Computed values

Formula, Symmetry, Functional, Remark, Calculated volume deformation potential aV of the bandgap [eV], Band gap pressure coefficient [meV per GPa], Calculated dE_g^dir/d ln V [eV]
Cu2MgSiSe4, Pmn21, r2SCAN, -, -4.70, 72.1, -4.70
orthorhombic hafnium carbodiimide (Hf(CN2)2), "Pbcn, #60", r2SCAN, -, -3.56, 201.5, -3.56
ErSiO, R-3m, r²SCAN+rVV10, 4f levels left out, 1.36, -11.2, -1.10